Simulation summary

Calculations on a neutral H interstitial defect in Mg<sub>2</sub>OS in Pmmn (relative to the pure elements, supercell of 32 atoms) with LAK (remark: doubtful: it includes the strain energy of another functional's geometry) yield a formation energy of 4.23 eV.

With GGA-PBEsol, we obtain for the neutral Au self-interstitial in MnAuO<sub>3</sub> in P2<sub>1</sub>/m (relative to the pure elements, supercell of 30 atoms) (remark: not the ground state; doubtful: it relaxed to a cell whose proportions differ from the given one's by over 8%) a formation energy of 3.71 eV.

With DFT-LDA, we obtain for neutral antisite Ba on the Zr sublattice in Ba<sub>3</sub>ScZr<sub>2</sub>O<sub>9</sub> in P-3m1 (relative to the pure elements, supercell of 30 atoms) (remark: doubtful: it includes the strain energy of another functional's geometry) a formation energy of 7.12 eV.

Calculations on a neutral Ga-on-In antisite (site 2 of 4) in In2Ga2P3As in R3m (48-atom cell, from the pure elements) with PET-OMat-S (machine-learned potential) yield a formation energy of -0.51 eV.

Calculations on a neutral Pb-on-S antisite in MgPbSSe in P2/m (32-atom cell, from the pure elements) with LAK (remark: doubtful: it includes the strain energy of another functional's geometry) yield a formation energy of 4.14 eV.

Calculations on a neutral P vacancy in a sheet of CaPS<sub>3</sub> (relative to the pure elements, supercell of 40 atoms) with DFT-LDA (remark: doubtful: it includes the strain energy of another functional's geometry) yield a formation energy of 3.83 eV.

Calculations on a neutral N vacancy (site 4 of 4) in Sc2InN3 in Pmmm (48-atom cell, from the pure elements) with r2SCAN+D3(BJ)-ATM yield a formation energy of 4.51 eV.

Calculations on a neutral Cu vacancy (6-fold site) in LaNiCu<sub>2</sub> in R3m (relative to the pure elements, supercell of 32 atoms) with HSE06 hybrid DFT (remark: doubtful: it includes the strain energy of another functional's geometry) yield a formation energy of 1.27 eV.